Calculated properties

Ge3SiS8 (space group I-4) was studied in DFT-HSE06, where its valence band complexity factor Nv*K* from HSE06 equals 1.5, its HSE06 hole effective mass along the lightest direction equals 2.54 m0, its largest principal hole effective mass (HSE06) equals 5.72 m0, its HSE06 minimum direct VB1–VB2 splitting near the VBM equals 0.00 eV, its assured HSE06 complexity factor for holes equals 1.5 and its assured m*_DOS,h (HSE06) equals 3.61 m0.